Computed values

We ran HSE06+SOC on holes in Ga2AlN3 (Imm2) and found that its Seebeck coefficient at 900 K (doping 1e+18 per cm³) is 792 μV/K, its Seebeck coefficient at 900 K (doping 1e+19 per cm³) is 593 μV/K, its Seebeck coefficient at 900 K (doping 1e+20 per cm³) is 396 μV/K and its Seebeck coefficient at 900 K (doping 1e+21 per cm³) is 207 μV/K.